First-principles data

Calculations on hexagonal ScZrCu4Ga2 (11-20) [P-6m2] (4.2 Å film) with r2SCAN yield an electron work function of 4.19 eV.

With r2SCAN+rVV10, we obtain for tetragonal WCo2Pt (100) [I-4m2] (3.7 Å film) an electron work function of 4.86 eV.

With LDA, we obtain for a (110)-oriented film of TiAu2Al (about 9 Å thick, with Tl for the outermost Al) an electron work function of 4.60 eV.

With vdW-DF3-opt2, we obtain for a (100) film of La2IrGe (about 11 Å thick (on the ordered crystal's own axes), with Sc for the outermost La) an electron work function of 3.64 eV.

With HSE06+D3(BJ), we obtain for a free-standing 2D crystal of monoclinic TaTe3 [P21/m] (1 layer) an electron work function of 4.47 eV.

With PBEsol, we obtain for pyrite-type GeN2 (110) (8.3 Å film) an electron work function of 5.04 eV.

With PBEsol, we obtain for tetragonal La5Cu4Zn (110) [P4/mmm] (10.2 Å film) an electron work function of 2.82 eV.

Calculations on a (110)-oriented film of ScPd (about 9 Å thick) with r2SCAN yield an electron work function of 2.71 eV.

With r2SCAN+rVV10, we obtain for a free-standing 2D crystal of rhombohedral V3CrSe8 [R-3m] (1 layer) an electron work function of 5.56 eV.

Calculations on the (10-10) surface of La6RhSn2 [P-62m] (7.3 Å film) with SOGGA yield an electron work function of 2.58 eV.

With r2SCAN, we obtain for tetragonal CrRu5Al4 (110) [P4/mmm] (8.4 Å film) an electron work function of 4.79 eV.

Calculations on a (010)-oriented surface of monoclinic FeCr2S4 (iron thiochromite) [C2/m] (6.2 Å film) with PBEsol (remark: doubtful) yield an electron work function of 5.17 eV.

Calculations on tetragonal SrPt2GaGe (100) [P4/nmm] (8.6 Å film) with PBEsol yield an electron work function of 3.68 eV.

Calculations on orthorhombic Mg2ScSn3 (010) [Cmmm] (7.1 Å film) with HSE06 (remark: doubtful) yield an electron work function of 4.02 eV.

Calculations on monoclinic Sr3Mg2Al4 (110) [C2/m] (8.8 Å film) with PBEsol yield an electron work function of 3.06 eV.

Calculations on a free-standing 2D crystal of monoclinic Ni2Se3S [C2/m] (1 layer) with LDA yield an electron work function of 4.97 eV.

With HISS, we obtain for monoclinic Fe2Ir5Ni2 (110) [C2/m] (10.6 Å film) (remark: not the ground state) an electron work function of 4.63 eV.

With MS-PBEl, we obtain for the (001) surface of Nb6Mo5Ru [Immm] (20.3 Å film) an electron work function of 4.40 eV.

With PBEsol, we obtain for tetragonal Mg2LaPd2 (100) [I4/mmm] (6.2 Å film) an electron work function of 3.65 eV.

With r2SCAN, we obtain for a (100)-oriented film of CuNiO2 (about 7 Å thick (on the ordered crystal's own axes), with Na for the outermost Cu) an electron work function of 4.67 eV.

Calculations on the (100) surface of BaAu4As2 [C2/m] (12.0 Å film) with PBEsol yield an electron work function of 3.74 eV.

With PBEsol, we obtain for the (111) surface of Co [Fm-3m] (8.0 Å film) an electron work function of 5.14 eV. As measured, Co (fcc, Fm-3m) has a work function of 5 eV.

Calculations on tetragonal RhCo2Al3 (110) [P4/mmm] (4.1 Å film) with HSE06 (remark: doubtful) yield an electron work function of 4.49 eV.

Calculations on orthorhombic PtPd8Sn2 (001) [Immm] (17.8 Å film) with HSE06 yield an electron work function of 4.79 eV.